Computed values

* Sm(SeO3)F (#11): r²SCAN (remark: 4f moments left out) magnetic moment per atom 0.00 μB per atom
* PbNbS2 (#194): r²SCAN magnetic moment per atom 0.00 μB per atom